## Pd2GeSi (space group Pmn2_1, #31)
LDA results
density of states within about 0.2 eV of the Fermi level: 0.270 states/eV per atom

## Ir-Pt compound Ir4Pt (space group I4/m, #87), (110) surface, d_slab = 12.9 Å
GGA-PBEsol results
density of states within about 0.2 eV of the Fermi level: 1.143 states/eV per atom

## W-Mo compound W3Mo (space group Cmmm, #65)
GGA-PBEsol results
density of states within about 0.2 eV of the Fermi level: 0.498 states/eV per atom

## V-Fe compound VFe (space group Pm-3m, #221), (110) surface, d_slab = 6.1 Å
GGA-PBE results
density of states within about 0.2 eV of the Fermi level: 1.023 states/eV per atom

## Cs-Rb compound CsRb (space group Pm-3m, #221), (110) surface, d_slab = 16.3 Å
GGA-PBE results
density of states within about 0.2 eV of the Fermi level: 1.007 states/eV per atom

## TiIn (space group P4/mmm), (110) surface, 8.4 Å film
GGA-PBEsol results
density of states within about 0.2 eV of the Fermi level: 1.233 states/eV per atom

## anti-NiAs-type NbN
vdW-DF-cx results
density of states within about 0.2 eV of the Fermi level: 0.206 states/eV per atom
mean Fermi velocity: 4.529 10⁵ m/s

## iridium silver silicide IrAgSi2 (space group Pmn2_1, #31)
GGA-PBEsol results
density of states within about 0.2 eV of the Fermi level: 0.338 states/eV per atom

## copper thallium selenide Cu2TlSe2 (space group I4/mmm, #139), (100) surface, d_slab = 7.6 Å
BLYP results
density of states within about 0.2 eV of the Fermi level: 0.547 states/eV per atom

## Hf5C2N3(110) slab (space group I4/mmm, #139), d_slab = 6.8 Å
GGA-PBEsol results
density of states within about 0.2 eV of the Fermi level: 0.231 states/eV per atom

## L10 FePt (space group P4/mmm), (110) surface, 9.5 Å film
WC results
density of states within about 0.2 eV of the Fermi level: 0.841 states/eV per atom
largest spin moment on one atom: 3.161 μB

## iron nickel boride FeNiB2 (space group Pmn2_1, #31), (010) surface, d_slab = 15.3 Å
LDA results
remark: doubtful
density of states within about 0.2 eV of the Fermi level: 0.546 states/eV per atom

## tungsten arsenide WAs2 (space group C2/m, #12)
GGA-PBE results
density of states within about 0.2 eV of the Fermi level: 0.409 states/eV per atom

## cobalt nickel silicide CoNiSi4 (space group P4/mmm, #123), (101) surface, d_slab = 12.3 Å
LDA results
density of states within about 0.2 eV of the Fermi level: 0.267 states/eV per atom

## BaLu2Zr (space group P-6m2), (11-20) surface, 6.9 Å film
GGA-PBE results
density of states within about 0.2 eV of the Fermi level: 1.351 states/eV per atom

## Ni-Cu compound NiCu2 (space group Immm, #71), (010) surface, d_slab = 7.0 Å
GGA-PBEsol results
density of states within about 0.2 eV of the Fermi level: 0.868 states/eV per atom

## MgMnGe (space group P4/nmm), (100) surface, 5.8 Å film
vdW-DF-C09 results
density of states within about 0.2 eV of the Fermi level: 0.699 states/eV per atom
spin polarisation near the Fermi level: -4.15 %
largest spin moment on one atom: 3.207 μB

## lithium gold phosphide Li2AuP (space group P6_3/mmc, #194), (0001) surface, d_slab = 11.7 Å
LDA results
density of states within about 0.2 eV of the Fermi level: 0.081 states/eV per atom

## hafnium titanium nitride HfTiN2 (space group Pmmn, #59), (010) surface, d_slab = 8.8 Å
GGA-PBE results
density of states within about 0.2 eV of the Fermi level: 0.444 states/eV per atom

## Cu-Zn compound Cu3Zn (space group Pmmm, #47), (110) surface, d_slab = 6.3 Å
GGA-PBE results
remark: doubtful
density of states within about 0.2 eV of the Fermi level: 0.311 states/eV per atom

## Al(111) slab (space group Fm-3m, #225), d_slab = 4.7 Å
GGA-PBE results
remark: doubtful
density of states within about 0.2 eV of the Fermi level: 0.606 states/eV per atom

## NbC (space group P63/mmc), (10-10) surface, 9.6 Å film
GGA-PBE results
density of states within about 0.2 eV of the Fermi level: 0.575 states/eV per atom

## tantalum niobium carbide TaNbC2 (space group P-6m2, #187), (11-20) surface, d_slab = 9.1 Å
GGA-PBEsol results
density of states within about 0.2 eV of the Fermi level: 0.567 states/eV per atom

## Ti2GeSi3(100) slab (space group C2, #5), d_slab = 8.4 Å
GGA-PBEsol results
density of states within about 0.2 eV of the Fermi level: 0.486 states/eV per atom